Ba₂InBi₂ in P4/mbm | r2SCAN+rVV10 | plasma energy ħω_p: 2.49 eV | rms electron group velocity at EF: 4.76 ×10⁵ m/s | ρ0λ product: 41.4 ×10⁻¹⁶ Ω m² | lowest plasma frequency ωp: 1.91 eV | maximum plasma energy ħω_p: 3.36 eV | product of bulk resistivity and mean free path (ρ0λ) along the optimal axis: 24.5 ×10⁻¹⁶ Ω m²
Fe₃Rh₄Ge in P4/mmm | r²SCAN | ħω_p (intraband, unscreened): 3.35 eV | minimum Drude plasma frequency over polarization directions: 2.42 eV | energy of the lowest plasmon mode: 17.68 eV | solar absorptivity of the opaque material: 38 % | visible light transmittance of a 10 nm film: 12 % | hyperbolic bandwidth: 0.04 eV
RbFeZrSe₃ in P2₁/m | r2SCAN+rVV10 | E above hull: 0.0 meV atom⁻¹ | cohesion energy: 4.57 eV/atom | D_calc: 5.00 g/cc
Cu₃TaS₄ in Pmn2₁ | r²SCAN | nearest-neighbour Cu–S distance: 2.28 angstrom | nearest-neighbour Ta–S distance: 2.30 angstrom
Sr₂Ag₂BiSb in P6̄m2 | r2SCAN+rVV10 | 450 nm reflectance: 57 % | 550 nm reflectance: 56 % | 633 nm reflectance: 46 % | 650 nm reflectance: 44 %
Sr₂CaIn₂Bi₄ in C2/m | r2SCAN+rVV10 | average interband dielectric loss factor ε″ over the 800–2500 nm band: 9.8
CoScO₃ perovskite | r2SCAN+U | zz component of the Co electric-field-gradient tensor in its principal axis system: -1.25 ×10²¹ V/m² | Co-site field-gradient asymmetry parameter: 0.89 | modulus of the cobalt nuclear quadrupole coupling e²Qq/h: 12.6 MHz | highest Co NQR frequency: 2.48 MHz | zz component of the Sc electric-field-gradient tensor in its principal axis system: -4.36 ×10²¹ V/m² | Sc-site field-gradient asymmetry parameter: 0.60
CdSO3 in R-3 | r²SCAN | cell volume per atom: 14 Å^3/atom
Ba₂CuHfSe₅ in Cmc2₁ | r2SCAN+rVV10 | zz component of the Cu electric-field-gradient tensor in its principal axis system: -2.99 ×10²¹ V/m² | Cu-site field-gradient asymmetry parameter: 0.56 | modulus of the copper nuclear quadrupole coupling e²Qq/h: 15.9 MHz | highest Cu NQR frequency: 8.36 MHz | zz component of the Hf electric-field-gradient tensor in its principal axis system: -14.7 ×10²¹ V/m² | Hf-site field-gradient asymmetry parameter: 0.38
Ti₂RhGa₃ in P6₃/mmc | r²SCAN | shear modulus μ: 61.3 GPa | Young's modulus: 160 GPa | Poisson's ratio ν: 0.30 | D_calc: 7.36 g/cc | K: 133 GPa | universal anisotropy index (5G_V/GR + KV/KR − 6): 0.49
Ru₄Rh₂Pt₃ in C2/m | r²SCAN | average interband dielectric loss factor ε″ over the 800–2500 nm band: 119
Rb₃CeEr₂S₆ in C2/m | r2SCAN+rVV10 | formation enthalpy: -2.2 eV/atom
Rb₃TlTh₂S₆ in C2/m | r2SCAN+rVV10 | cell volume per atom: 30 Å^3/atom
Y2ScSi2 in P4/mbm | r²SCAN | interband imaginary permittivity ε″ at 0.5 eV: 22 | interband imaginary permittivity ε″ at 0.75 eV: 17 | interband imaginary permittivity ε″ at 1 eV: 18 | interband imaginary permittivity ε″ at 1.25 eV: 25 | interband imaginary permittivity ε″ at 1.5 eV: 20 | interband imaginary permittivity ε″ at 2 eV: 17
Pb₄Gd₃BiO₁₄ in R3̄m | r²SCAN | me*: 0.57 m0
Ca₂Ni₃RuGe₄ in P4̄m2 | r²SCAN (remark: metallic, and in good metals electrons carry most of the heat) | bulk/shear modulus ratio: 2.09 | longitudinal wave speed cL: 5.35 km s⁻¹ | shear wave velocity: 2.89 km s⁻¹ | mean sound speed: 3.23 km s⁻¹ | Debye temperature (ΘD): 378 K | minimum phonon thermal conductivity: 0.96 W/(m K)
CaNiPd₃O₈ in R3̄m | r2SCAN+U | average QTAIM atomic volume of Ca: 12.9 Å3 | average QTAIM atomic volume of Ni: 9.3 Å3 | average QTAIM atomic volume of Pd: 11.2 Å3 | average QTAIM atomic volume of O: 14.2 Å3
MgZr₂Ir₂ in Immm | r²SCAN | interband imaginary permittivity ε″ at 0.5 eV: 46 | interband imaginary permittivity ε″ at 0.75 eV: 29 | interband imaginary permittivity ε″ at 1 eV: 24 | interband imaginary permittivity ε″ at 1.25 eV: 29 | interband imaginary permittivity ε″ at 1.5 eV: 24 | interband imaginary permittivity ε″ at 2 eV: 14
Cs₉ScO₄ in I4/mcm | r2SCAN+rVV10 | average QTAIM atomic volume of Cs: 76.4 Å3 | average QTAIM atomic volume of Sc: 9.9 Å3 | average QTAIM atomic volume of O: 19.8 Å3
Hf2ZrFe4Si4 in Immm | r²SCAN | N(EF) with SOC: 0.44 per eV per atom | cohesive energy Ec including the spin-orbit interaction: 5.57 eV/atom
C₁₃H₁₆O₄S in P2₁ | r2SCAN+rVV10 shifted to the HSE06 gap | nb(589 nm): 1.67 | refractive index at 589 nm at 23° to the c axis: 1.72 | index of refraction at 35° to the a-axis for a wavelength of 589 nm: 1.84
BaMg₁₁Ag in C2/m | r²SCAN | nearest-neighbour Mg–Ag distance: 2.88 angstrom | shortest Mg–Mg bond length: 2.90 angstrom | nearest-neighbour Ba–Mg distance: 3.71 angstrom
KAmBr₃ in Cmcm | r2SCAN+rVV10 | effective density of states at the valence band edge at 300 K: 6.1e+20 cm⁻³ | VB1–VB2 splitting in the spin channel of the VBM: 0.00 eV
Cs₂Cu₂F₇ in C2/m | r²SCAN | E above hull: 70 meV atom⁻¹ | cohesion energy: 3.62 eV/atom | D_calc: 4.64 g/cc
Cr₆GaGe in Pm3̄ | r²SCAN | shortest Cr–Cr bond length: 2.35 angstrom | nearest-neighbour Cr–Ge distance: 2.63 angstrom | nearest-neighbour Cr–Ga distance: 2.64 angstrom
Ba₂HfF₈ in Cm | HSE06 | computed energy gap: 8.8 eV
Cs4ZnS3 in P21/c | r2SCAN+rVV10 | cell volume per atom: 38 Å^3/atom
AgZnGa in C2/m | r²SCAN | Ag-4d N(EF) per eV per Ag atom: 0.051 | Zn-3d N(EF) per eV per Zn atom: 0.010 | Ga-4s N(EF) per eV per Ga atom: 0.079 | Ga-4p N(EF) per eV per Ga atom: 0.46
Pd₈AuBi₂ in Imm2 | r²SCAN | volume-normalised absorption cross-section of a small spherical particle in water over 400–700 nm: 18 μm²/μm³ | volume-normalised absorption cross-section of a small spherical particle in water over 700–1350 nm: 4.6 μm²/μm³
TaNiAl in Imma | r²SCAN | D_calc: 10.7 g/cc
Pd3Ag2As2 in C2/m | r²SCAN | 450 nm reflectance: 46 % | 550 nm reflectance: 53 % | 633 nm reflectance: 58 % | 650 nm reflectance: 59 %
ScRuCuIn in Pmmm | r²SCAN | zz component of the Sc electric-field-gradient tensor in its principal axis system: 2.48 ×10²¹ V/m² | Sc-site field-gradient asymmetry parameter: 0.64 | modulus of the scandium nuclear quadrupole coupling e²Qq/h: 13.2 MHz | highest Sc NQR frequency: 2.71 MHz | zz component of the Ru electric-field-gradient tensor in its principal axis system: 10.4 ×10²¹ V/m² | Ru-site field-gradient asymmetry parameter: 0.46